Computed values

With PBEsol at r2SCAN's lattice, we obtain for Mg on Si's site next to vanadium (V, which isn't a vacancy) on Si's site in 4H-SiC [P63mc] (4H polytype, charge -1, Cs symmetry) (remark: the structure may be metastable in r2SCAN) a mean Mg–C distance (defect Mg to 4 C neighbours) of 2.092 Å.